The reaction Mo(C6H6)2 → Mo(C6H6)* + C6H6 on amorphous HfO2 with 6.7 OH per nm² (1.19 nm² cell, gas at 10 Pa) was studied in transition-state theory on HSE06-D3(BJ)//r²SCAN+rVV10 (remark: r2SCAN+rVV10 missed its lab check on sticking probabilities; a lower path may exist; one patch of a glass that a learned potential made; the saddle covers only part of the step; the saddle may be that of another motion), where its Ea(from adsorbed state, 250 °C) in the Arrhenius rate law equals 1.79 eV, its log10(k/s⁻¹) from the adsorbed state at 250 °C equals -4.6 and its log10 kr (reverse reaction, kr in s⁻¹) at 250 °C equals 8.3.
The reaction [C5H7O2]* + Hf(NEtMe)4 → NEtMe* + [C5H7O2]Hf(NEtMe)3 (Hf(NEtMe)4 = tetrakis(ethylmethylamido)hafnium) at a full inhibitor layer of acetylacetone (enol) (bound by Hacac + NH2* → C5H7O2* + NH3; 3.4 per nm²) on amorphous Si3N4 with 4.3×10¹⁴ cm⁻² NH2 and 4.3×10¹⁴ cm⁻² NH (cell footprint 1.16 nm², gas pressure set to 10 Pa) was studied in transition-state theory on r²SCAN+rVV10 (remark: not checked against measurements; from a constrained structure, not a true saddle; its edge-sharing tetrahedra may be unusually reactive; one patch of a glass that a learned potential made; other bonds change too; the slab has a lower form; with estimated vibrations), where its Ea(from adsorbed state, 250 °C) in the Arrhenius rate law equals 5.93 eV, its log10 of the frequency factor for reaction of the adsorbed molecule in s⁻¹ at 250 °C equals 13.1, its log10(k/s⁻¹) from the adsorbed state at 250 °C equals -44.0 and its log10 of the reaction probability at 250 °C equals -57.6.
The reaction [C4H12NSi]* + Mo(cht)(CO)3 → [C4H12NSi]Mo(cht)(CO)2* + CO (Mo(cht)(CO)3 = tricarbonyl(cycloheptatriene)molybdenum) at a full inhibitor layer of bis(dimethylamino)dimethylsilane (bound by SiMe2(NMe2)2 + H* → SiC4H12N* + C2H7N; 1.8 per nm²) on amorphous Al2O3 surface with an OH density of 7.2 nm⁻² (cell footprint 1.11 nm², gas pressure set to 10 Pa) was studied in transition-state theory on r²SCAN+rVV10 (remark: not checked against measurements; a spectator ligand has slipped on or left its metal; an unconfirmed saddle; one patch of a glass that a learned potential made; the slab has a lower form; with estimated vibrations), where its Ea(from adsorbed state, 250 °C) in the Arrhenius rate law equals 1.79 eV, its log10 of the frequency factor for reaction of the adsorbed molecule in s⁻¹ at 250 °C equals 11.8, its log10(k/s⁻¹) from the adsorbed state at 250 °C equals -5.4, its log10 kr (reverse reaction, kr in s⁻¹) at 250 °C equals 10.4 and its log10 of the reaction probability at 250 °C equals -17.9.
The reaction [C4H9O3P]H* + Hf(NEtMe)4 → [C4H9O3P]Hf(NEtMe)3* + HNEtMe (Hf(NEtMe)4 = tetrakis(ethylmethylamido)hafnium) at a full inhibitor layer of butylphosphonic acid (bound by BuPO3H2 + OH* → PC4H10O3* + H2O; 3.4 per nm²) on amorphous SiO2 surface with an OH density of 4.1 nm⁻² (cell footprint 1.45 nm², gas pressure set to 10 Pa) was studied in transition-state theory on r²SCAN+rVV10 (remark: not checked against measurements; from a constrained structure, not a true saddle; one patch of a glass that a learned potential made; the slab has a lower form; the top may be a constrained point on the way into the layer; with estimated vibrations), where its Ea(from adsorbed state, 250 °C) in the Arrhenius rate law equals 0.62 eV, its log10 of the frequency factor for reaction of the adsorbed molecule in s⁻¹ at 250 °C equals 9.1, its log10(k/s⁻¹) from the adsorbed state at 250 °C equals 3.1 and its log10 of the reaction probability at 250 °C equals -9.2.
The reaction Mo(MeCp)(CO)2(NO) → O* + C8H7MoNO2* (Mo(MeCp)(CO)2(NO) = dicarbonyl(methylcyclopentadienyl)(nitrosyl)molybdenum) at a full inhibitor layer of acetic acid (bound by AcOH → C2H3O2* + ½ H2; 5.6 per nm²), less one molecule per cell, on bare (100) face of TiN (cell footprint 1.78 nm², gas pressure set to 10 Pa) was studied in transition-state theory on rev-vdW-DF2//r²SCAN+rVV10 (remark: not checked against measurements; its electronic state is in doubt; with estimated vibrations), where its Ea(from adsorbed state, 250 °C) in the Arrhenius rate law equals 0.68 eV, its log10(k/s⁻¹) from the adsorbed state at 250 °C equals 6.6 and its log10 kr (reverse reaction, kr in s⁻¹) at 250 °C equals -2.6.
The reaction RuO4 → RuO4* (between the inhibitors) at a full inhibitor layer of aniline (bound by aniline → C6H6N* + ½ H2; 5.4 per nm²), less one molecule per cell, on bare Cu(111) (1.48 nm² cell, gas at 10 Pa) was studied in transition-state theory on r²SCAN+rVV10 (remark: not checked against measurements; from a constrained structure, not a true saddle; the adsorbed precursor is ionized, so this holds only at about one per cell; the top may be a constrained point on the way into the layer; with estimated vibrations), where its Ea(from adsorbed state, 250 °C) in the Arrhenius rate law equals 0.91 eV, its log10 of the frequency factor for reaction of the adsorbed molecule in s⁻¹ at 250 °C equals 12.1 and its log10(k/s⁻¹) from the adsorbed state at 250 °C equals 3.3.
The reaction C3H9OSi* + H2O → C3H10OSi + OH* at a full inhibitor layer of (dimethylamino)trimethylsilane (bound by SiMe3(NMe2) + H* → SiC3H9* + C2H7N; 3.0 per nm²) on hydroxylated monoclinic ZrO2(-111) facet bearing 4.5 bridging OH groups per square nanometer (cell footprint 1.33 nm², gas pressure set to 10 Pa) was studied in transition-state theory on optB88-vdW//r²SCAN+rVV10 (remark: r2SCAN+rVV10 missed its lab check on layers' densities and losses; a higher saddle may lie on the way), where its Ea(from adsorbed state, 250 °C) in the Arrhenius rate law equals 0.80 eV, its log10(k/s⁻¹) from the adsorbed state at 250 °C equals 4.5, its log10 kr (reverse reaction, kr in s⁻¹) at 250 °C equals 11.6 and its log10 of the reaction probability at 250 °C equals -5.9.
Within transition-state theory on r²SCAN+rVV10, the reaction Ru(chd)(CO)3 → Ru(chd)(CO)2* + CO* (Ru(chd)(CO)3 = tricarbonyl(1,3-cyclohexadiene)ruthenium) on clean Ru(0001) surface (cell footprint 1.01 nm², gas pressure set to 10 Pa) (remark: this method missed its lab check on sticking probabilities) is found to have an Ea(from adsorbed state, 250 °C) in the Arrhenius rate law of 0.17 eV, a log10 of the frequency factor for reaction of the adsorbed molecule in s⁻¹ at 250 °C of 13.0, a log10(k/s⁻¹) from the adsorbed state at 250 °C of 11.4, a log10 kr (reverse reaction, kr in s⁻¹) at 250 °C of 4.7 and a log10 of the reaction probability at 250 °C of 0.0.
The reaction MoOCl4 → MoOCl3* + Cl* at a full inhibitor layer of butylphosphonic acid (bound by BuPO3H2 → PC4H10O3* + ½ H2; 5.4 per nm²), less one molecule per cell, on clean W(110) surface (cell footprint 1.48 nm², gas pressure set to 10 Pa) was studied in transition-state theory on rev-vdW-DF2//r²SCAN+rVV10 (remark: not checked against measurements; each molecule is taken to wait as the bound ion; the adsorbed precursor is ionized, so this holds only at about one per cell; the inhibitors move aside, over an unknown barrier; the reference layer relaxed to a lower form; with estimated vibrations), where its Ea(from adsorbed state, 400 °C) in the Arrhenius rate law equals 1.20 eV, its log10(k/s⁻¹) from the adsorbed state at 400 °C equals 2.8 and its log10 of the forward turnover frequency in s⁻¹ at 400 °C, neglecting the reverse reaction equals 2.8.
Within transition-state theory on r²SCAN+rVV10, the reaction O-H* + Ru(tmm)(CO)3 → O-Ru(CO)3(tmm·H)* (Ru(tmm)(CO)3 = tricarbonyl(trimethylenemethane)ruthenium) at a full inhibitor layer of aniline (bound by aniline + OH* → C6H6N* + H2O; 2.7 per nm²), less one molecule per cell, on amorphous TiO2 surface with an OH density of 4.1 nm⁻² (cell footprint 1.46 nm², gas pressure set to 10 Pa) (remark: not checked against measurements; an unconfirmed saddle; one patch of a glass that a learned potential made; with estimated vibrations) is found to have an Ea(from adsorbed state, 250 °C) in the Arrhenius rate law of 1.01 eV, a log10 of the frequency factor for reaction of the adsorbed molecule in s⁻¹ at 250 °C of 12.8, a log10(k/s⁻¹) from the adsorbed state at 250 °C of 3.1, a log10 kr (reverse reaction, kr in s⁻¹) at 250 °C of 2.4 and a log10 of the forward turnover frequency in s⁻¹ at 250 °C, neglecting the reverse reaction of -3.9.